DFT results

compound  symmetry  system  observed  method  remark  result
MoRh₂ (001)  Pnma  8.2 Å film  bulk MoRh2 (ε, hexagonal, P63/mmc): band gap 0 eV (a metal, no gap)  r2SCAN+SOC  -  computed energy gap 0.0 eV
CuAl₂O₄ spinel  -  -  -  MS1  -  DOS near EF (about ±0.4 eV) 0.423 states/eV per atom; degree of spin polarisation around EF -97.82 %; largest single-site spin moment (m_max) 0.683 Bohr magnetons
CoMnS3  P21/m  (010) surface, 6.5 Å film  -  r2SCAN  -  DOS near EF (about ±0.2 eV) 0.320 states/eV per atom; degree of spin polarisation around EF 86.14 %; largest single-site spin moment (m_max) 3.603 Bohr magnetons
Ir3Si  I4/mcm  -  -  TPSS  -  DOS near EF (about ±0.4 eV) 0.585 states/eV per atom
Ti₃Fe₅RuSi₂Ge  Cm  -  -  BEEF-vdW  doubtful: the gap is so narrow that the bands may be inverted  average electron effective mass 1.85 m_0
Ca₂Pd₃Sn₂  R3m  -  -  LDA  doubtful: it includes the strain energy of another functional's geometry  heat of formation -0.7 eV/atom
CrGaSe₃  P2₁/m  2D sheet, 2 layers  -  r2SCAN  -  computed energy gap 1.0 eV
Sc₂HfZr₄Ti  P4/mmm  neutral He interstitial (Heᵢ), 32-atom cell  -  r2SCAN+D3(BJ)  -  DOS near EF (about ±0.4 eV) 1.302 states/eV per atom
K₂NiPbN₆O₁₂  Fm3̄  substitutional P impurity at the N site (P_N), 1 in 12  -  PBEsol+DMFT  -  largest long-lived d-shell local moment in the paramagnetic state 1.713 Bohr magnetons; largest equal-time local magnetic moment of any d shell 1.812 Bohr magnetons
ScMnGe  I4/mmm  (001) surface, 6.7 Å film  -  PBEsol  -  DOS near EF (about ±0.2 eV) 0.789 states/eV per atom; degree of spin polarisation around EF -45.52 %; largest single-site spin moment (m_max) 1.780 Bohr magnetons
GaN  P4₂/mnm  neutral Ga vacancy (V_Ga), 32-atom cell  -  r2SCAN  -  average displacement of first-nearest-neighbor atoms away from the defect site 0.181 Å; maximum atomic displacement in the host lattice 0.224 Å
Mg₃La  -  slab cut parallel to the (0001) plane, about 8 Å thick, with Sc for the outermost La  -  PBEsol  doubtful  DOS near EF (about ±0.2 eV) 1.086 states/eV per atom
SeS₂  P1  -  -  HSE06+D3(BJ)  -  computed largest gap near EF 2.419 eV; computed gap between the highest occupied and lowest unoccupied levels 2.419 eV
CaFeCoC₂ (100)  I4̄m2  5.1 Å film  -  r2SCAN+rVV10  -  workfunction 4.2 eV
Sr₃Co₂O₄Cl₂ (101)  I4/mmm  7.6 Å film  -  PBEsol  -  DOS near EF (about ±0.2 eV) 0.391 states/eV per atom; largest single-site spin moment (m_max) 2.147 Bohr magnetons
omega-phase Ti  -  Mn substitutional (Mn_Ti) (11-fold site), 1 in 36  -  LDA  doubtful: it includes the strain energy of another functional's geometry  substitutional energy 0.2 eV